First-principles data

Pb3HgTe4 [P4/mmm], at 6 GPa; SCAN; theoretical band gap Eg 0.00 eV